First-principles data

ScGe2SbTe5 [P3m1] / PBEsol0 / calculated widest gap near the Fermi level 1.286 eV / calculated gap between filled and empty levels 1.286 eV
ordered Si$_{0.5}$Ge$_{0.5}$ [Imm2], neutral antisite Si on the Ge sublattice (site 5 of 5), 30-atom cell, Si-rich / SevenNet-l3i5 (machine-learned potential) / defect formation energy 0.07 eV
In3Ga3Al2N8 [Cm] / PET-MAD-S 1.6 (machine-learned potential) / volume 12.6 Å³ per atom
ordered PtGe$_{0.5}$Si$_{0.5}$ (1 0 0) [Pmma], 7.5 Å film / revPBE / work function 4.80 eV
GeSb$_2$S$_2$Te$_2$ [R3m] / optB88-vdW / volume 28.1 Å³ per atom
GaAlAsSb (11$\bar{2}$0) [R3m], 8.3 Å film / PBE0@PBE / calculated smallest direct gap 2.350 eV
WCrSi$_4$ (1 0 0) [C2/m], 11.5 Å film / r2SCAN meta-GGA (remark: doubtful) / work function 4.44 eV
CoNi$_2$Al$_3$ (10$\bar{1}$0) [P$\bar{3}$m1], 7.0 Å film / r2SCAN meta-GGA / work function 4.48 eV